Computed values

[v2-sregTM] IrCoSi in P4/nmm (remark: doubtful: a missing or small moment may come from starting with too little spin, or none): N(E) within ~0.4 eV of E_F = 1.055 states/eV per atom
[r2SCAN+SOC] HfRuSi in P-6m2: N(E) within ~0.4 eV of E_F = 0.615 states/eV per atom
[r2SCAN] HfSnTe4 in P3m1, 2 + 2 superlattice: N(E) within ~0.4 eV of E_F = 0.258 states/eV per atom
[r2SCAN] MgAu2Ga in P63/mmc: N(E) within ~0.4 eV of E_F = 0.212 states/eV per atom
[LAK] LaPt4 in I4/mmm: N(E) within ~0.4 eV of E_F = 1.107 states/eV per atom
[r2SCAN] PdPtNi6 in P-3m1, 2 + 2 superlattice: N(E) within ~0.4 eV of E_F = 1.226 states/eV per atom, spin polarization near E_F = -75.62 %, largest atomic spin magnetic moment = 0.882 μ_B
[PBEsol] MnCr in P4/nmm, 4 + 4 superlattice: N(E) within ~0.4 eV of E_F = 1.232 states/eV per atom
[PBEsol] NbMoAs4 in P2/m, 1 + 1 superlattice: N(E) within ~0.4 eV of E_F = 0.360 states/eV per atom
[LDA] NdPt2Si2 in I4/mmm: N(E) within ~0.4 eV of E_F = 2.241 states/eV per atom, spin polarization near E_F = 70.19 %, largest atomic spin magnetic moment = 3.183 μ_B
[LAK] PbCu2O3 in Pmmn: N(E) within ~0.4 eV of E_F = 0.320 states/eV per atom
[r2SCAN] NbMoAs2 in Imm2, 1 + 1 superlattice: N(E) within ~0.4 eV of E_F = 0.418 states/eV per atom, VRH shear modulus G = 104.2 GPa, aggregate Young's modulus Y (VRH) = 262.8 GPa, Poisson's ratio from the Hill-averaged bulk and shear moduli = 0.262, v_L (polycrystal) = 6.216 km/s, shear sound speed (polycrystalline) = 3.532 km/s
[r2SCAN+rVV10] MoCr5 in Cmmm: N(E) within ~0.4 eV of E_F = 0.687 states/eV per atom
[WC] Ir4CoPtNi2 in P-4m2, 1 + 1 superlattice: N(E) within ~0.4 eV of E_F = 1.249 states/eV per atom
[HSE06] Mg2ZnAl2 in P2/m (remark: doubtful): N(E) within ~0.4 eV of E_F = 0.321 states/eV per atom
[r2SCAN-L] Zr2Al in Cmcm: N(E) within ~0.4 eV of E_F = 0.915 states/eV per atom
[LDA] SrGeN in P4/nmm: N(E) within ~0.4 eV of E_F = 0.189 states/eV per atom
[rMS-RPBEl] CaYS2 in P4/mmm: N(E) within ~0.4 eV of E_F = 0.277 states/eV per atom
[optPBE-vdW] RhSn2 in Cmce: N(E) within ~0.4 eV of E_F = 0.377 states/eV per atom
[PBEsol] Ta2NiRh in Pmm2, 3 + 3 superlattice: N(E) within ~0.4 eV of E_F = 0.958 states/eV per atom
[HSE06] TaPd5 in C2/m: N(E) within ~0.4 eV of E_F = 0.369 states/eV per atom
[PBEsol] AgCd5 in P4/mmm: N(E) within ~0.4 eV of E_F = 0.347 states/eV per atom
[r2SCAN+rVV10] TiV2MoN2 in Imm2: N(E) within ~0.4 eV of E_F = 0.619 states/eV per atom
[PBEsol] Y5P in R-3m: N(E) within ~0.4 eV of E_F = 1.242 states/eV per atom
[PBEsol] V2InC in P63/mmc: N(E) within ~0.4 eV of E_F = 0.664 states/eV per atom